Within DFT (PBEsol), monoclinic NiFeO2 (C2/m) is found to have a largest spin moment on one atom of 3.385 μB.